Calculations on the reaction Ru(dmpd)2* + O* → Ru(CH3C(CH)CHC(CH2)CH3)(dmpd)* + OH* on Ru(10-15) (dmpd: 2,4-dimethylpentadienyl) with rev-vdW-DF2 (remark: a much lower path may exist) yield a C-H bond length in the transition state (breaking bond) of 1.35 Å, a H-O separation at the saddle point for the nascent bond of 1.37 Å, a TS imaginary mode frequency with a frozen slab (absolute value) of 1314 cm^-1, a q_Bader(ads) at the TS of -1.42 e and a change in forward activation energy on including zero-point energy of -0.12 eV.
Calculations on CH3CCH* → CH3CC* + H* on Mo(111) with rev-vdW-DF2 yield a C-H bond length in the transition state (breaking bond) of 1.57 Å, a TS imaginary mode frequency with a frozen slab (absolute value) of 980 cm^-1, a q_Bader(ads) at the TS of -1.57 e and a change in forward activation energy on including zero-point energy of -0.13 eV.